Simulation summary

crystal  symmetry  case  functional  remark  result
HfZrO4  No. 7  F_O-Y_Zr pair, polar orthorhombic phase, Hf and Zr in alternate (001) planes, charge 0, on the O site with 2 Zr at 2.04 to 2.16 Å and 1 Hf at 2.13 Å, atom: Y with 6 O at 2.19 to 2.34 Å and 1 F at 2.20 Å, part of the defect  PBEsol ΔSCF on r2SCAN geometries  such values missed their lab check, which had only other elements  Y 3d core-level shift with respect to Y_Hf in the -1 charge state 0.46 eV
zincblende GaAs  No. 216  Zn_Ga-Vac_As pair, in its lowest form at each charge  HSE  -  min eig(Pij), elastic dipole tensor, q = +2, EF − E_VBM = 0 (positive for expansion) 7.5 eV; middle eigenvalue of the elastic dipole tensor, charge state +2, EF at the valence band maximum (positive for lattice expansion) 10.5 eV; maximum principal elastic dipole, charge +2, EF − E_VBM = 0 (positive for expansion) 10.5 eV
substitutional N on an O site near the amorphous Al2O3/amorphous InGaZnO4 interface  -  6.6 Å into the amorphous InGaZnO4 from interface 2, at a site bonded to 2 Ga + 1 In + 1 Zn  HSE  one site in one model; includes a wider rearrangement of the stack; not converged with the cell's size; an unsure charge correction; this method missed its lab check  effective correlation energy U for defect charge q = +4 0.39 eV
V_O near the interface of amorphous Al2O3 deposited on monolayer MoS2  -  5.3 Å into the amorphous Al2O3 from interface 2, at a site bonded to 3 Al  r2SCAN+rVV10  one site in one model; one charge is only metastable; a nearby site is lower; a lower state of another sort isn't counted; not converged with the cell's size; a lower structure may be missing; the same calculation in HSE06 missed its lab check  (+2/+1) charge transition level above the VBM of monolayer MoS2 3.03 eV; (+2/0) charge transition level above the VBM of monolayer MoS2 2.44 eV
adsorbate-free Rh(111)  -  band of the antisymmetric C-H stretch of CH3 bonded to In (4 modes per cell) at the reacting site after the step InMe3 → InMe2* + Me*, 1.0 nm² cell  GGA-PBEsol  such values missed their lab check in r2SCAN+rVV10; the product may have lower forms  mean harmonic wavenumber weighted by IR intensity 3067 cm-1
gas-phase reaction MoH2Cp2 + Si(CH3)(OSiH3)3 → MoH2(CH3)Cp + Si(OSiH3)3(cyclo[CHCHCHCHCH])  -  second reactant: a molecular model of a methyl; surface modeled: a low-k organosilicate  ωB97X-D3(BJ)  -  Mo-C distance (new bond, first product) 2.08 Å; Mayer bond order of the new Mo-C bond in the first product 1.01; Hirshfeld charge of Mo in the first product 0.46 e; length of the new silicon–carbon bond in the second reaction product 1.87 Å; MBO of the newly formed Si–C bond in product 2 0.98; Hirshfeld (stockholder) charge on the reaction-centre Si of the second product 0.56 e
W  No. 223  solute Zn atoms  RPBE on r2SCAN geometries  the same calculation in r2SCAN missed its lab check on differences between solutes  equilibrium vacancy-mechanism diffusion activation energy Q, measured from its lowest-energy site 6.10 eV
the first transition state in the aqueous cleavage of the Si-Ge bond of Si(GeH3)(OH)2-GeH3 (a cluster model of SiGe) by HF2⁻  -  2 further explicit waters, etchant at 1 mol/L, associative path; at this point: Si-F forms  ωB97M-V/SMD//B3LYP-D4  -  WBI(Si–Ge_leaving) 0.91; net atomic charge of the silicon centre from intrinsic atomic orbitals 1.17 e; q_IAO(leaving Ge) 0.16 e; WBI of the forming Si–F bond 0.17
wurtzite AlN  -  Mn_Al center, charge +2, spin 1, about C3v symmetry  r2SCAN on HSE06 geometries  -  summed spin population Σρ(Al) 0.09 electrons; summed spin population Σρ(Mn) 1.95 electrons; summed spin population Σρ(N) -0.04 electrons
gas-phase protolysis Rh(CH2CHCHCH2)Cp + CH3C(O)OH → Rh(CH2CHCHCH2)(CH3C(O)O) + CpH  -  -  r2SCAN-D4//ωB97X-D3(BJ)  the same calculation in ωB97M-V missed its lab check on transition metals' reaction enthalpies  heat of reaction ΔH at 298 K 89.3 kJ mol⁻¹
glassy La2Si2O7  -  reaction Si-O + HBr → Si-Br + H-O of one molecule with one Si-O bond, at one 1.68 Å bond picked for a low transition state, with the attacked Si bonded to 4 O, and the leaving O to 2 Si and 1 La at angles of 115° and 122° to the bond  rev-vdW-DF2 on r2SCAN+rVV10 geometries  the same calculation in r2SCAN+rVV10 missed its lab check on reaction energies; a learned potential made the glass; other bonds change too; the search is unsure in glasses with a metal; the molecule splits at another bond first  reaction energy ΔE referenced to the isolated molecule and the bare glass, negative if favorable 0.84 eV
substitutional N on an O site near the amorphous SiO2/amorphous InGaZnO4 interface  -  2.5 Å into the amorphous InGaZnO4 from interface 1, at a site bonded to 1 Ga + 1 In + 1 Zn  HSE  one site in one model; its depth differs with its charge  total spin moment in charge state +5 0.00 μ_B; shortest bond length of the N atom, to O, charge state +5 1.166 Å; intrinsic atomic orbital charge, N atom, q = +5 0.36 e